{"formula": "TaV₅Rh₂", "sg": "P4̄m2", "case": "(001) biaxial strain, ε = -1%", "xc": "DFT-PBEsol", "calculated band gap Eg [eV]": 0.00}
{"formula": "MgCd₂Zn₂O₅", "sg": "I4̄m2", "case": "biaxially strained by +1.6% in the (001) plane, cell otherwise fixed", "xc": "MACE-MPA-0 (machine-learned potential)", "elastic strain energy [meV atom⁻¹]": 4.813, "avg. in-plane stress (+ = tension) [GPa]": 3.337}
{"formula": "ordered CdS₀.₈Te₀.₂", "sg": "I4̄", "xc": "DFT-PBEsol", "atomic volume [Å³ per atom]": 26.4}
{"formula": "ordered Mg₀.₅Zn₀.₅Se", "sg": "R3m", "case": "(101̄0) biaxial strain, ε = +2.4%", "xc": "DFT-HSE06", "calculated smallest direct gap [eV]": 2.437, "harmonic mean of the directional hole effective masses [m0]": 0.414, "elastic strain energy [meV atom⁻¹]": 8.067, "avg. in-plane stress (+ = tension) [GPa]": 2.146}
{"formula": "PdPt₂NiGe₂", "sg": "P3m1", "case": "under 4.5 GPa", "xc": "DFT (LDA)", "atomic volume [Å³ per atom]": 14.2}
{"formula": "Pd5AuAgIn5", "sg": "Cm", "case": "on the lattice of Ni5AuAgIn5", "xc": "DFT-PBEsol", "mean nearest-neighbour (NN) spacing [Å]": 2.619, "average distance from the Pd site to its 10 nearest neighbors [Å]": 2.644}
{"formula": "TiNi₄Al₅", "sg": "P4/mmm", "xc": "DFT (LDA)", "near-Fermi-level density of states (DOS, window half-width ≈ 0.2 eV) [states/eV per atom]": 0.504}
{"formula": "Mg₂LaSbO₆", "sg": "R3", "xc": "DD-PBE0", "calculated smallest direct gap [eV]": 5.777}